binary-encounter-Bethe (BEB) theory on Hartree-Fock orbitals with an ωB97M-V threshold run on gaseous GeClI3, name: chlorotriiodogermane (remark: not checked against measurements) finished: peak total electron-impact ionisation cross-section = 20.7 Å², electron ionization (EI) cross-section peak energy = 58 eV
binary-encounter-Bethe (BEB) theory on Hartree-Fock orbitals with an ωB97M-V threshold run on gaseous AsClBr2, name: dibromochloroarsine (remark: not checked against measurements) finished: peak total electron-impact ionisation cross-section = 14.1 Å², electron ionization (EI) cross-section peak energy = 64 eV
binary-encounter-Bethe (BEB) theory on Hartree-Fock orbitals with an ωB97M-V threshold run on gaseous CH3CO, name: acetyl radical finished: peak total electron-impact ionisation cross-section = 5.68 Å²
binary-encounter-Bethe (BEB) theory on Hartree-Fock orbitals with an ωB97M-V threshold run on gaseous FeS2, name: iron disulfide (remark: not checked against measurements; its ionization threshold is unsure; Hartree-Fock's electronic state may differ from DFT's; a ground state's spin is unsure; spin-contaminated) finished: peak total electron-impact ionisation cross-section = 10.3 Å², electron ionization (EI) cross-section peak energy = 63 eV
binary-encounter-Bethe (BEB) theory on Hartree-Fock orbitals with an ωB97M-V threshold run on gaseous Zr(MeCp)Me(OMe), name: methoxo(methyl)(methylcyclopentadienyl)zirconium (remark: not checked against measurements; Hartree-Fock's electronic state may differ from DFT's) finished: peak total electron-impact ionisation cross-section = 25.6 Å², electron ionization (EI) cross-section peak energy = 74 eV
binary-encounter-Bethe (BEB) theory on Hartree-Fock orbitals with an ωB97M-V threshold run on gaseous ZnMe2(NCMe), name: (acetonitrile)dimethylzinc (remark: not checked against measurements) finished: peak total electron-impact ionisation cross-section = 15.2 Å², electron ionization (EI) cross-section peak energy = 78 eV
binary-encounter-Bethe (BEB) theory on Hartree-Fock orbitals with an ωB97M-V threshold run on gaseous HCOOH, name: formic acid finished: peak total electron-impact ionisation cross-section = 4.90 Å²
binary-encounter-Bethe (BEB) theory on Hartree-Fock orbitals with an ωB97M-V threshold run on gaseous GeCl2(NH3), name: amminedichlorogermanium (remark: not checked against measurements) finished: peak total electron-impact ionisation cross-section = 13.0 Å², electron ionization (EI) cross-section peak energy = 66 eV
binary-encounter-Bethe (BEB) theory on Hartree-Fock orbitals with an ωB97M-V threshold run on gaseous TiCl2(NMe2), name: dichloro(dimethylamido)titanium (remark: not checked against measurements; its ionization threshold is unsure; Hartree-Fock's electronic state may differ from DFT's) finished: peak total electron-impact ionisation cross-section = 16.6 Å², electron ionization (EI) cross-section peak energy = 75 eV
binary-encounter-Bethe (BEB) theory on Hartree-Fock orbitals with an ωB97M-V threshold run on gaseous C6F5, name: pentafluorophenyl radical (remark: its ionization threshold is unsure) finished: peak total electron-impact ionisation cross-section = 12.9 Å²
binary-encounter-Bethe (BEB) theory on Hartree-Fock orbitals with an ωB97M-V threshold run on gaseous GeF4(PMe3), name: tetrafluoro(trimethylphosphine)germanium (remark: not checked against measurements) finished: peak total electron-impact ionisation cross-section = 16.5 Å², electron ionization (EI) cross-section peak energy = 94 eV
binary-encounter-Bethe (BEB) theory on Hartree-Fock orbitals with an ωB97M-V threshold run on gaseous CoEt(CO)3, name: tricarbonyl(ethyl)cobalt (remark: not checked against measurements; its ionization threshold is unsure; Hartree-Fock's electronic state may differ from DFT's) finished: peak total electron-impact ionisation cross-section = 15.7 Å², electron ionization (EI) cross-section peak energy = 97 eV
binary-encounter-Bethe (BEB) theory on Hartree-Fock orbitals with an ωB97M-V threshold run on gaseous AlCl2(NiPr2), name: dichloro(diisopropylamido)aluminium (remark: not checked against measurements) finished: peak total electron-impact ionisation cross-section = 26.0 Å², electron ionization (EI) cross-section peak energy = 74 eV
binary-encounter-Bethe (BEB) theory on Hartree-Fock orbitals with an ωB97M-V threshold run on gaseous BiS, name: bismuth monosulfide (remark: not checked against measurements) finished: peak total electron-impact ionisation cross-section = 8.97 Å², electron ionization (EI) cross-section peak energy = 51 eV
binary-encounter-Bethe (BEB) theory on Hartree-Fock orbitals with an ωB97M-V threshold run on gaseous W(PF3)2, name: bis(trifluorophosphine)tungsten (remark: not checked against measurements; Hartree-Fock's electronic state may differ from DFT's) finished: peak total electron-impact ionisation cross-section = 16.0 Å², electron ionization (EI) cross-section peak energy = 94 eV
binary-encounter-Bethe (BEB) theory on Hartree-Fock orbitals with an ωB97M-V threshold run on gaseous MoHF5, name: pentafluorohydridomolybdenum (remark: not checked against measurements; Hartree-Fock's electronic state may differ from DFT's) finished: peak total electron-impact ionisation cross-section = 8.29 Å², electron ionization (EI) cross-section peak energy = 124 eV
binary-encounter-Bethe (BEB) theory on Hartree-Fock orbitals with an ωB97M-V threshold run on gaseous ICl3, name: iodine trichloride (remark: not checked against measurements) finished: peak total electron-impact ionisation cross-section = 13.7 Å², electron ionization (EI) cross-section peak energy = 68 eV
binary-encounter-Bethe (BEB) theory on Hartree-Fock orbitals with an ωB97M-V threshold run on gaseous ScCl3(NCMe), name: (acetonitrile)trichloroscandium (remark: not checked against measurements; Hartree-Fock's electronic state may differ from DFT's) finished: peak total electron-impact ionisation cross-section = 18.3 Å², electron ionization (EI) cross-section peak energy = 72 eV
binary-encounter-Bethe (BEB) theory on Hartree-Fock orbitals with an ωB97M-V threshold run on gaseous AsH2(vinyl), name: vinylarsine (remark: not checked against measurements) finished: peak total electron-impact ionisation cross-section = 9.54 Å², electron ionization (EI) cross-section peak energy = 64 eV
binary-encounter-Bethe (BEB) theory on Hartree-Fock orbitals with an ωB97M-V threshold run on gaseous MnI(CO)5, name: pentacarbonyliodomanganese (remark: not checked against measurements; its ionization threshold is unsure; Hartree-Fock's electronic state may differ from DFT's) finished: peak total electron-impact ionisation cross-section = 20.2 Å², electron ionization (EI) cross-section peak energy = 86 eV
binary-encounter-Bethe (BEB) theory on Hartree-Fock orbitals with an ωB97M-V threshold run on gaseous ZrFCl, name: chlorofluorozirconium (remark: not checked against measurements; its ionization threshold is unsure; Hartree-Fock's electronic state may differ from DFT's) finished: peak total electron-impact ionisation cross-section = 8.66 Å², electron ionization (EI) cross-section peak energy = 73 eV
binary-encounter-Bethe (BEB) theory on Hartree-Fock orbitals with an ωB97M-V threshold run on gaseous RuO2, name: ruthenium dioxide (remark: not checked against measurements; its ionization threshold is unsure; Hartree-Fock's electronic state may differ from DFT's) finished: peak total electron-impact ionisation cross-section = 7.18 Å², electron ionization (EI) cross-section peak energy = 94 eV
binary-encounter-Bethe (BEB) theory on Hartree-Fock orbitals with an ωB97M-V threshold run on gaseous TiF3(OH), name: trifluoro(hydroxo)titanium (remark: not checked against measurements; Hartree-Fock's electronic state may differ from DFT's) finished: peak total electron-impact ionisation cross-section = 7.09 Å², electron ionization (EI) cross-section peak energy = 118 eV
binary-encounter-Bethe (BEB) theory on Hartree-Fock orbitals with an ωB97M-V threshold run on gaseous PtCl2, name: platinum dichloride (remark: not checked against measurements; Hartree-Fock's electronic state may differ from DFT's) finished: peak total electron-impact ionisation cross-section = 10.7 Å², electron ionization (EI) cross-section peak energy = 76 eV